Calculated properties

LiBiCl6 in R-3, +2% uniaxial strain along [0001] | GGA-PBEsol | mean transverse strain: -0.733 %
InGa2PAs2 in P3m1, -3.6% uniaxial strain along [1-100] | GGA-PBE | mean transverse strain: 0.902 %